Simulation summary

Calculations on an Ag2GeO3(010)/TiO2(101) [P42/mnm] stack with r2SCAN+rVV10 with HSE06 band edges yield a valence band offset Ev(Ag2GeO3) − Ev(TiO2) of 0.25 eV and a conduction band offset Ec(Ag2GeO3) − Ec(TiO2) of -1.89 eV. With r2SCAN+rVV10, we obtain for Pd(001)/Li2SiO3(100) (lithium metasilicate structure) (remark: this method failed a lab check: a work of adhesion's change between two substrates) a separation work of 0.75 J m-2, a min(W_sep, 2γ_metal) of 0.75 J m-2 and an equilibrium contact angle of 130 °.